At the r2SCAN level, CsRaSn4 in F-43m, cubic shows a V/N of 34 A^3/atom.

At the r²SCAN, of the electrons alone, at long wavelengths level, NbO2Cl in Ama2 shows a Δn of 0.299 and a refractive index of 2.221.